Calculated properties

formula; symmetry; case; method; remark; result
HfO2 in the tetragonal P42/nmc structure with Pr replacing 18.8% of the cations, charge-balanced by vacancies on 4.69% of the O sites; -; no applied stress, one SQS realization with cell contents Hf26Pr6O61; r2SCAN+rVV10; "not checked against measurements; the tetragonal cell is distorted, and is tetragonal only on average; nearer to cubic than to tetragonal"; "K_VRH 189 GPa; GH 79 GPa"
amorphous Ga-Zn oxide (Ga:Zn = 5:1); -; "Ga atom (neighbours O at 1.80, 1.81, 1.84 and 1.89 Å; nearest metal Ga at 3.13 Å; 2.36 Å from the defect) at interstitial H (charge +1; as a hydroxyl; nearest metals Ga at 2.4 Å, Zn at 2.5 Å, Zn at 2.5 Å, Ga at 2.6 Å and Ga at 2.8 Å)"; HSE06 on r2SCAN geometries; "such values missed their lab check; a learned potential made the glass"; "nuclear quadrupole coupling constant C_Q of ⁷¹Ga 17.8 MHz; EFG asymmetry parameter η 0.46"
free-standing fluorite (Fm-3m) CeO2(110) slab with 8 cation layers; -; 2 HCl(ads) per side per cell, cell area 42 Å²; r2SCAN+rVV10; "not checked against measurements; sensitive to the arrangement of H"; "effective coordination number (ECN) in cation layer 7, counting from the face with higher E_vac 7.7; effective coordination number (ECN) in cation layer 8, counting from the face with higher E_vac 6.6"
m-zirconia; -; point defect Se(O), charge +3, spin 1/2, on the O site with 3 Zr at a mean 2.09 Å, about C1 symmetry, nucleus: Zr with 7 O at 2.03 to 2.30 Å and 1 Se at 3.54 Å, 3.54 Å from the atom with the most spin; PBEsol on HSE06 geometries; "this charge is never the stable one; the isotropic part lacks core polarization"; ⁹¹Zr anisotropic hyperfine coupling constant b (A∥ = a + 2b) -1.55 MHz
amorphous indium gallium oxide with an atomic In:Ga ratio of 2:1; -; "In atom (neighbours O at 2.06, 2.11, 2.17 and 2.24 Å; H at 1.88 Å; nearest metal Ga at 3.22 Å; 1.88 Å from the defect) at an O vacancy holding two H (charge 0; as two H on metals; the missing O was bonded to 4 In; nearest metals In at 2.2 Å, In at 2.2 Å, In at 2.3 Å, In at 2.4 Å and Ga at 3.7 Å)"; r2SCAN ΔSCF; "not checked against measurements; a learned potential made the glass"; In 3d BE shift vs. mean In BE of the defect-free film -0.16 eV
bare (111)-oriented copper surface; -; O atom (bonded to C and Al) of intact adsorbed Al(OMe)3, surface coverage 1.14 nm⁻²; r2SCAN ΔSCF on r2SCAN+rVV10 geometries; its lab check passed, but had no case like this; binding energy of the O 1s photoemission line (zero at the Fermi level, calibrated using one measured line) 530.82 eV
α-Al2O3(0001) carrying 5.1 terminal OH/nm² and 5.1 bridging OH/nm²; -; reaction O-H* + SiH3(NiPr2) → O-SiH3* + HNiPr2 (first ligand exchange), 1.37 nm² simulation cell; RPBE//r2SCAN+rVV10; not checked against measurements; "adsorption energy prior to reaction, negative for binding 0.36 eV; E_rxn (separated products vs. separated reactants) -0.76 eV; product-complex energy relative to the separated reactants (products adsorbed, not yet desorbed) -0.14 eV; desorption energy of the gaseous product -0.62 eV"
H absorbed interstitially just under the (100) surface of Mo; -; 1.3 H atoms/nm², lowest-energy site 2.15–4.3 Å below the surface; BEEF-vdW on rescaled rev-vdW-DF2 geometries; the same calculation in rev-vdW-DF2 missed its lab check on pure metals; energy relative to adsorbed H 1.24 eV
Zr(cyclo[CCHCHCHCH])CpCl2 adsorbed on Al-terminated D023-ZrAl3(110); -; -; rev-vdW-DF2; -; "q_ads (Bader) -1.67 e; ΔΦ upon adsorption (1 adsorbate per 2.45 nm²) -0.15 eV; harmonic ν_max of the adsorbate 3179 1/cm"
O vacancy decorated with 2 F atoms in the interfacial region of orthorhombic Hf0.5Zr0.5O2(100) on amorphous Al2O3; -; a-Al2O3 side of interface 1, d = 0.7 Å; HSE06; "one site in one model; a lower structure may be missing; not checked against measurements"; "E_bind(2 F) referenced to free atoms, positive for binding, q = +2 for both initial and final states 5.93 eV; binding energy (positive if bound) relative to 2 free F atoms (Fermi level at the VBM of orthorhombic Hf0.5Zr0.5O2) 5.93 eV; binding energy (positive if bound) relative to 2 free F atoms (Fermi level at mid-gap of orthorhombic Hf0.5Zr0.5O2) 8.56 eV"
product complex (PC) for the ligand exchange Nb(CH3)3F2(g) + Al(CH3)3(g) → Nb(CH3)4F(g) + Al(CH3)2F(g); -; multiplicity: singlet; PBE0-D3(BJ)//ωB97X-D3(BJ); not checked against measurements; enthalpy minus the summed enthalpies of the isolated reactants, all at 298 K -74.9 kJ/mol
zircon-type hafnium silicate; -; point defect Ge(Hf), μ_tot(q = 0) = 0 μB, μ_tot(q = -1) = 1 μB; DD-r2SCAN; one charge is never the lowest (negative U); "charge-state transition level (0/-) referenced to the VBM 4.82 eV; charge-state transition level (0/-) under the CBM 3.77 eV"
Si2H6* dissociation to 2 SiH3* on Si-terminated C54-phase TiSi2(111) with a CH3 coverage of 10.3 nm⁻²; -; periodic surface cell of 1.36 square nanometres; r2SCAN+rVV10//rev-vdW-DF2; "the same calculation in rev-vdW-DF2 missed its lab check on clean surfaces' barriers; the surface itself rearranges; the layer rearranges into a lower form than its reference; an adsorbed state may be short-lived; the layer has a lower arrangement that the search missed; the barrier may be too high, as the path starts above the reactants' lowest state; the program warned about an electronic state; counts from the reactant's rearranged layer; the top may be too high, as its layer is in a higher form than the reactant's; may include a further rebuilding of the surface; the barrier may be too low, as DFT didn't follow the whole path"; ETS − EIS, with the adsorbed reactant as initial state 3.57 eV
magnesium oxide; -; point defect Ge(Mg), μ_tot(q = +2) = 0 μB, μ_tot(q = +1) = 1 μB; r²SCAN; "one charge is never the lowest (negative U); from an extrapolated curve; such barriers missed their lab check, and real ones can be far lower"; "ΔEb for electron capture, q = +2 (classical, from potential energy curves along the configuration coordinate) 0.01 eV; Marcus barrier for electron capture in charge state +2 0.00 eV; nonradiative hole capture barrier in the Marcus approximation, charge state +1 before capture 0.38 eV"
amorphous SiO2 bearing 4.1 OH groups per square nanometer; -; "V atom (in ClOV; bonded to O and Cl, and to 2 O of the surface) of the adsorbed product of the step O-H* + O-VOCl2* → (O)2VOCl* + HCl (earlier: VOCl3 binds at O-H and loses Cl as HCl), surface coverage 0.69 nm⁻²"; r2SCAN on r2SCAN+rVV10 geometries; "one small patch, and a learned potential made the glass; the surface is metastable, as it has a lower form; the product may have lower forms"; ground-state partial charge on V from Bader analysis 2.15 e
ordered Mg0.5Zn0.5Se; P-4m2; point defect Pd(Mg), ordered alloy, under the most favorable growth conditions for the defect, Δμ_Pd = -0.26 eV and Δμ_Mg = -2.44 eV relative to the elemental phases; r2SCAN+rVV10 with HSE06 band edges; "an unsure finite-size correction; not checked against measurements"; ΔEf(q = +3) with the Fermi energy at the VBM 1.48 eV
hydroxylated anatase TiO2(001), with 4.7 terminal OH per nm²; -; reaction O-H* + MoO2Cl2 → O-MoO2Cl* + HCl (first ligand exchange), 1.28 nm² cell; r2SCAN+rVV10; "this method missed its lab check on barriers; a more strongly bound state lies off this path; the path ends above the lowest product, and the step's own rise may be far lower"; overall activation energy, largest rise from any state to a later one, with desorption included 0.82 eV
interstitial O near the interface of amorphous SiO2 on amorphous InGaZnO4 (model 2); -; 1.9 Å into the amorphous SiO2 from interface 2, bonded to 1 O at charge +1, bonded to 1 In + 1 Si at charge -2; HSE06; "one site in one model; a metastable level; includes a wider rearrangement of the stack; the defect moves or rebonds away from this site; not converged with the cell's size; this method missed its lab check; includes rebonding"; "charge transition level above the a-InGaZnO4 VBM for -1 → -2, at the fixed geometry of the initial charge state 3.24 eV; reorganisation energy released in charge state -2 after vertical charge transition from -1 2.12 eV; configuration coordinate displacement ΔQ for the -1/-2 transition 11.1 amu^½ Å"
vacuum-separated HfO2 (101) slab containing 6 cation planes and constructed from the tetragonal structure (space group P42/nmc); -; indices referred to a 3.6 × 3.6 × 5.2 Å cell, clean surfaces, 2 Nd substituting for Hf and 1 O vacancy per 45 Å² surface cell, dopants in the second cation layer from the surface; r2SCAN+rVV10; "not checked against measurements; the doped film is only metastable"; "mean doping-induced bond-vector change in cation layer 1 from the dopant-side face 0.52 Å; mean doping-induced bond-vector change in cation layer 2 from the dopant-side face 0.39 Å; mean doping-induced bond-vector change in cation layer 3 from the dopant-side face 0.16 Å; mean doping-induced bond-vector change in cation layer 4 from the dopant-side face 0.07 Å; mean doping-induced bond-vector change in cation layer 5 from the dopant-side face 0.04 Å; mean doping-induced bond-vector change in cation layer 6 from the dopant-side face 0.02 Å"
an intermediate of the gas-phase ligand exchange Rh(C2H4)2(acac) + GeH4 → RhH(C2H4)2 + GeH3OC(CH3)(CHC(CH3)(O)); -; "singlet, whose only reacting bonds are the old Rh-O and the new Rh-H; acac: acetylacetonate"; ωB97X-D3(BJ); -; "d(Ge–O) for the bond formed by the reaction 2.93 Å; Mayer bond order of the Ge–O bond formed in the reaction 0.00"
antipolar o-ZrO2 (Pbca) with uncompensated V_O on 1.56% of O sites; -; epitaxially constrained to the polar phase's -2% biaxially strained (001) plane, in its own most stable orientation, Zr32O63 cell; LDA; not checked against measurements; "smallest pseudocubic lattice constant 4.916 Å; intermediate-length cell edge in the pseudocubic setting 5.108 Å; length of the longest pseudocubic cell edge 5.213 Å"
amorphous InGaZnO4 (cooled at 3 K/ps); -; "O atom (bonded to 1 In, 1 Ga and 1 Zn; 2.59 Å from the defect) at an O vacancy (charge +2; the missing O was bonded to 2 In, 1 Ga and 1 Zn; nearest metals Zn at 2.3 Å, Ga at 2.3 Å, In at 2.4 Å, In at 2.4 Å and Zn at 3.7 Å)"; r²SCAN; "not checked against measurements; a learned potential made the glass; without the cell's charged background, about 0.2 eV higher per unit of positive charge; with the core hole its sign may differ"; "initial-state O 1s core-level shift (CLS) from the mean O binding energy in the defect-free film 0.30 eV; O 1s binding energy shift in the initial-state approximation, relative to the same atom without the defect 0.39 eV"
amorphous indium zinc oxide with an atomic In:Zn ratio of 1:5; -; "Zn atom (bonded to 4 O; 3.04 Å from the defect) at interstitial H (charge -1; as H on metal; nearest metals In at 1.8 Å, Zn at 1.8 Å, Zn at 2.8 Å, Zn at 2.9 Å and Zn at 3.0 Å)"; HSE06 on r2SCAN geometries; "such values missed their lab check; a learned potential made the glass; usually not the lowest form at this charge"; ⁶⁷Zn quadrupole coupling constant (C_Q) -27.1 MHz
rhodium silicide; Pnma; vacancy-assisted Ge migration, Si-site species + V_Si pair, cell setting b < a < c, chemical-potential range cut off by elemental precipitation or spontaneous vacancies, stability against other compounds not imposed; RPBE on r2SCAN geometries; "the same calculation in r2SCAN missed its lab check; diffusion in real samples may be far faster"; "Rh-rich activation energy for diffusion via equilibrium vacancies 2.10 eV; Si-rich activation energy for diffusion via equilibrium vacancies 3.68 eV"
regular O atom near the interface of amorphous Al2O3 on SnO(001); -; 2.7 Å into the amorphous Al2O3 from interface 1, total charge +1, reaction: O-H → H on another O, sought towards the channel's middle; r2SCAN+rVV10; "one path at one site in one model; only H's modes are counted; not checked against measurements"; "ZPE correction to the forward barrier (H) -0.139 eV; ZPE(TS) − ZPE(initial state), D isotope -0.098 eV; ZPE(transition state) − ZPE(final state) for hydrogen -0.111 eV; change in reverse barrier height due to zero-point energy, D case -0.078 eV; zero-point energy correction to the reaction energy, with hydrogen -0.028 eV; zero-point energy contribution to ΔE of reaction, with deuterium -0.020 eV"
amorphous gallium zinc oxide with an atomic Ga:Zn ratio of 2:1; -; "H atom (of a hydroxyl; nearest O at 0.968 and 2.49 Å; its O has Ga at 1.89 Å (which has 4 O), Zn at 2.07 Å (4 O)) at interstitial H (charge -1; as a hydroxyl; nearest metals Ga at 2.4 Å, Zn at 2.6 Å, Zn at 2.7 Å, Zn at 3.1 Å and Ga at 3.2 Å)"; r²SCAN; "such values missed their lab check, which had only other elements; a learned potential made the glass; metals trap two of the electrons"; "²H quadrupole coupling constant C_Q 0.294 MHz; EFG asymmetry parameter η 0.04"
the aqueous cleavage of the Si-Ge bond of SiH(GeH3)2-GeH3 (a cluster model of SiGe) by water (helped by H3PO4); -; 3 further explicit waters, etchant at 1 mol/L, direct path with no adduct; r2SCAN-D4/SMD//B3LYP-D4; "this method missed its lab check; ωB97M-V's barriers for Ge and SiGe are far above those from measured etch rates"; "overall free-energy barrier ΔG‡ (25 °C, largest climb from the reactants or any earlier minimum) 130.8 kJ/mol; log10 k (Eyring, per bond, k in s⁻¹, 25 °C, 1 M etchant) -10.1"
(NH2 + H)/AlN(10-10) (one Al-NH2 bond per top Al, one N-H bond per top N); -; "Al atom (in C2H8AlN2; bonded to N and C, and to 2 N of the surface) of the adsorbed product of the step N-AlEt2* + N2H4 → N-AlEt(NHNH2)* + C2H6 (earlier: AlEt3 monomer binds at N-H and loses Et as C2H6), surface coverage 1.08 nm⁻²"; PBEsol ΔSCF on r2SCAN+rVV10 geometries; "its lab check passed, but had no case like this; its calibration, in a metal, may not carry over; the product may have lower forms"; Al 2p3/2 core-level binding energy (CLBE, from the surface's pre-adsorption vacuum level, aligned to one measured peak) 77.03 eV
gas-phase ion-pair formation e⁻ + Nb(SiMe3)Cl4 → Nb(SiMe3)Cl3⁺ + Cl⁻ + e⁻; -; -; PBE0-D3(BJ)//ωB97X-D3(BJ); "not checked against measurements; a ground state's spin is unsure"; thermochemical threshold Eth(0 K) 6.96 eV
a-HfO2 (6.7 F/nm²); -; "surface F atom (bonded to Hf; accepting an H bond from N; 1.7 Å below the adsorbate-free surface's top heavy atom) beside intact adsorbed HNMe2, surface coverage 0.84 nm⁻²"; r2SCAN ΔSCF on r2SCAN+rVV10 geometries; "its lab check passed, but had no case like this; one small patch, and a learned potential made the glass; the surface is metastable, as it has a lower form; a bond of the surface opens"; F 1s core-level binding energy (CLBE, from the surface's pre-adsorption vacuum level, aligned to one measured peak) 690.45 eV
WN; Pm-3m; interstitial Sc; r²SCAN; -; "Sc Bader charge 1.73 e; μ(Sc) 0 μ_B; V_rel 9.5 Å3; shortest scandium-nitrogen distance 2.10 Å"
thermal ALD of RuAl on Al/Ru-terminated RuAl(110) from Ru(chd)(CO)3, then Al(C2H5)3; -; doses: 10 Pa for 2 s then 100 Pa for 10 s, with 5 s purges, chd: 1,3-cyclohexadiene; a mean-field microkinetic model on RPBE//rev-vdW-DF2 (worse than guessing on published processes); "this model missed its lab check; growth from the precursor alone may be false; the model has no sink for the precursor's carbon, so any that stays limits growth; no growth of RuAl, with solid Al2O3 favoured; that may be false, as this functional puts deposition too far uphill"; "net Al atom uptake per ALD cycle at 100 °C 0.0069 atoms/nm²; net Ru atom uptake per ALD cycle at 100 °C 0.0088 atoms/nm²"